According to MACE-MPA-0 (machine-learned potential), tetragonal TaNb3Ru4 [I4/mmm, No. 139] (remark: doubtful: the cell and its end members may not have kept one structure) has a mixing energy relative to TaRu and NbRu in the P4/mmm structure of -1.893 meV/atom.